DFT results

| compound | space group | system | functional | volume [Å³/atom] |
|---|---|---|---|---|
| Co2PtPdCuSi | P-4m2 | 2 + 2 superlattice | DFT-PBEsol | 13.9 |